Calculated properties

compound & symmetry & theory & density of electronic states at εF [per eV per atom] \\
\hline
Pt2Pd6Fe & P4_2/mnm, no. 136 & r²SCAN & 0.73 \\